According to PBEsol ΔSCF on r²SCAN+rVV10 geometries, a Si atom (in CH3Cl2Si; bonded to C and 2 Cl, and to Ir of the surface) of reacted SiMeCl3 (split into CH3Cl2Si (on Ir) and Cl (on Ir)) on pristine iridium (111) substrate (surface concentration Γ = 0.98 nm⁻²) (remark: its lab check passed, but had no case like this; other products may be lower) has a core-level Si 2p3/2 binding energy (from the Fermi level, calibrated to one measured line) of 100.69 eV. According to r²SCAN + one-dimensional multiphonon theory with HSE06 coupling, silicon-site technetium in 4H-SiC (at the h site of Si, total magnetic moment 1 μ_B for q = 0 and 0 μ_B for q = -1) (remark: other routes probably dominate; such values missed their lab check badly, and real capture can be far faster) has a direct multiphonon capture cross-section at 300 K (electron capture at charge 0) of 1.3e-17 cm². At the r²SCAN on HSE06 geometries level, a defect pair of a gallium vacancy defect and oxygen-site fluorine in beta-Ga₂O₃ (charge -1, spin 1/2, on the Ga site with 4 O at a mean 1.84 Å and the O site with 3 Ga at a mean 1.91 Å, about Cs symmetry, nucleus: Ga with 6 O at 1.96 to 2.04 Å, part of the defect, 3.71 Å from the atom with the most spin) shows a quadrupole coupling eQVzz/h of ⁶⁹Ga of 20.2 MHz and a net spin on the atom (in its Voronoi cell) of -0.001 electrons. According to transition-state theory on ωB97M-V//r²SCAN+rVV10, the reaction N-H* + SiMe3(NMe2) → N-SiMe3* + HNMe2 (SiMe3(NMe2) = (dimethylamino)trimethylsilane) on AlN(0001) fully covered by NH₂ and NH₃ in a 3:1 ratio, one per top Al site (10 Pa gas pressure, 1.00 nm² cell) (remark: r2SCAN+rVV10 missed its lab check on sticking probabilities; a lower path may exist; the polar slab has an unscreened field) has a Arrhenius activation energy of the reaction from the adsorbed state (250 °C) of 2.73 eV, a log10 of the rate constant of the reaction from the adsorbed state in s⁻¹ (250 °C) of -16.3, a log10 of the reverse rate constant in s⁻¹ (250 °C) of -8.6 and a log10 of the reaction probability per collision (250 °C) of -28.2. At the HISS level, indium-site gold in InP (M_tot = 1 μ_B at q = -1, M_tot = 0 μ_B at q = -2) (remark: such values missed their lab check) shows a vertical emission energy if radiative (electron capture at charge -1) of 0.58 eV, a vertical photoionization energy (electron release from charge -2) of 0.90 eV, a vertical emission energy if radiative (hole capture at charge -2) of 0.83 eV and a vertical photoionization energy (hole release from charge -1) of 1.14 eV. At the PBEsol level, polar orthorhombic (Pca21) HfO2 with La on 6.25% of the cation sites and F on 3.12% of the anion sites (stress-free, one quasi-random Hf30La2O62F2 cell, single domain, axis 1 the long one and 3 along the polarization as counted from fluorite) (remark: not checked against measurements) shows an elastic constant C44 of 84 GPa, an elastic constant C55 of 80 GPa and an elastic constant C66 of 117 GPa. According to HSE06, Li on Zn's site next to a vacancy of In in InGaZnO4 (P2/m) (with its cations ordered, on the In site with 6 O neighbours at a mean 2.19 Å, net spin 2 μB at charge -2 and 1 μB at charge -3) (remark: one charge is never the lowest (negative U); the pair isn't bound at some charges; such values missed their lab check) has an effective phonon energy (charge -2, along the -2/-3 configuration coordinate) of 27 meV, a relaxation energy (charge -3, from the geometry of charge -2) of 1.22 eV, a Huang Rhys factor (charge -3, from the geometry of charge -2) of 33 and an effective phonon energy (charge -3, along the -2/-3 configuration coordinate) of 32 meV. At the PBEsol ΔSCF on r²SCAN+rVV10 geometries level, a W atom (in F5W; bonded to 5 F, and to O of the surface) of reacted WF6 (split into F5W (on O) and F (on Si)) on a-SiO₂ functionalized with OH at 4.1 groups/nm² (surface concentration Γ = 0.69 nm⁻²) (remark: its lab check passed, but had no case like this; one small patch, and a learned potential made the glass; the surface is metastable, as it has a lower form; its calibration, in a metal, may not carry over; other products may be lower; less sure, as electrons probably drifted into a level that the hole pulls down; functionals disagree widely; less sure for a transition metal in a compound) shows a core-level W 4f7/2 binding energy (from the vacuum level of the adsorbate-free surface, calibrated to one measured line) of 43.48 eV. At the r2SCAN level, a Zn atom (bonded to 4 O; 2.54 Å from the defect) at interstitial H (charge +1; as a hydroxyl; nearest metals Zn at 2.5 Å, Zn at 2.7 Å, In at 2.7 Å, Zn at 2.7 Å and Ga at 2.8 Å) in amorphous indium gallium zinc oxide with an atomic ratio of In:Ga:Zn = 1:3:6 (remark: not checked against measurements; a learned potential made the glass; includes a lasting rearrangement of the glass; without the cell's charged background, about 0.2 eV higher per unit of positive charge; with the core hole its sign may differ) shows an initial-state Zn 1s binding-energy shift (relative to its element's mean in the defect-free film) of -0.02 eV and an initial-state Zn 1s binding-energy shift (relative to the same atom without the defect) of 0.20 eV. According to transition-state theory on r²SCAN+rVV10 (no better than guessing on published processes), the initial uptake of tetrakis(dimethylamido)hafnium after the inhibitor 3-hexyne (100 Pa; a full layer wherever it stays) on bare Co(0001) versus amorphous HfO2 with 6.7 OH per nm² (precursor at 10 Pa) (remark: this method missed its lab check on sticking probabilities; first steps on ideal surfaces, not a film's selectivity; one patch of a glass that a learned potential made; this approach missed its lab check on selectivity; uptake on Co(0001) is rough) has a log10 of the uptake rate on Co(0001) over that on HfO2 (150 °C) of -27.9, a log10 of the uptake rate on Co(0001) over that on HfO2 (250 °C) of -24.3 and a log10 of the uptake rate on Co(0001) over that on HfO2 (350 °C) of -21.9. According to optB88-vdW//r²SCAN+rVV10, the reaction [C2H5O]* + Mo(CO)6 → [C2H5O]Mo(CO)5* + CO at a full inhibitor layer of ethanol (bound by EtOH → C2H5O* + ½ H2; 6.7 per nm²) on bare W(110) (1.48 nm² cell) (remark: not checked against measurements; from a constrained structure, not a true saddle) has a transition-state energy (relative to the separated reactants) of 4.43 eV and an activation barrier (from the adsorbed state) of 4.97 eV. According to RPBE//r²SCAN+rVV10, the reaction Zr(C2H5)* + 3 F* → Zr vacancy + ZrF3(C2H5)(g) at a top Zr atom (originally bonded to already come out onto the surface, 6.4 Å from its site, and has 6 F) on m-ZrO₂(1̄11) fluorinated to 18.0 F per nm² (with surface reconstruction, 1.33 nm² surface cell) (remark: not checked against measurements; includes a rearrangement of the surface; the surface has many rebuilt forms, and lower ones may exist; the surface is metastable, as it has a lower form) has a desorption energy of the etch product of -1.15 eV.